SnSiO₄ (110) surface in C222₁, no. 20, 10.2 Å thick film | PW91 (remark: doubtful: it includes the strain energy of another functional's geometry) | γ_surf 0.47 J m⁻²
gallium(III) nitride (10-10) surface, 11.0 Å thick film | Tersoff (force field) | γ_surf 1.83 J m⁻²
Al4P2AsSb in R3m, (11-20) surface, 4.1 Å film | LDA (remark: doubtful: it includes the strain energy of another functional's geometry) | γ_surf 0.69 J m⁻²
LuAuGe (lutetium gold germanide) in P6₃mc, no. 186, (11-20) facet, 6.7 Å thick film | PET-OMat-S (machine-learned potential) | γ_surf 1.16 J m⁻²
Ba₃Zn₂As₄ (barium zinc arsenide) in C2/m, no. 12, (010) facet, 6.8 Å thick film | PET-OMat-S+D3(BJ) (machine-learned potential) | γ_surf 0.78 J m⁻²
CdHg₄S₅ (cadmium mercury sulfide) in R3m, no. 160, (11-20) facet, 6.2 Å thick film | PBEsol | γ_surf 0.31 J m⁻²
lithia (111) surface in Fm-3m, no. 225, 13.4 Å thick film | PBE | γ_surf 0.53 J m⁻²
IrCoGe₂ (iridium cobalt germanide) in P2₁, no. 4, (100) facet, 9.5 Å thick film | PBEsol | γ_surf 1.77 J m⁻²